GGA-PBE run on rutile-type IrO2, (100) facet, 11.3 Å thick film finished: DOS within ~0.2 eV of EF = 0.818 states/eV per atom
GGA-PBEsol run on Al3Ni (space group Pnma), (010) facet, 11.1 Å thick film finished: DOS within ~0.2 eV of EF = 0.361 states/eV per atom
RPBE run on TiGeSi (space group Fdd2), (010) surface, 10.8 Å film finished: DOS within ~0.2 eV of EF = 0.657 states/eV per atom
GGA-PBEsol run on ThCr2Si2-type As2BaFe2, (101) facet, 7.5 Å thick film (remark: doubtful) finished: DOS within ~0.2 eV of EF = 1.056 states/eV per atom
GGA-PBEsol run on MoNi4W (space group C2/m), (100) facet, 11.4 Å thick film finished: DOS within ~0.2 eV of EF = 0.964 states/eV per atom
GGA-PBEsol run on MnS2 (space group Pa-3), (001) facet, 5.4 Å thick film (remark: doubtful) finished: DOS within ~0.2 eV of EF = 0.248 states/eV per atom, spin polarisation in the vicinity of the Fermi level = -78.06 %
PW91 run on MnP-type NiSi (space group Pnma), (100) surface, 10.3 Å film finished: DOS within ~0.2 eV of EF = 0.415 states/eV per atom
WC run on fluorite-type Al2Cu (space group Fm-3m), (111) facet, 9.9 Å thick film finished: DOS within ~0.2 eV of EF = 0.507 states/eV per atom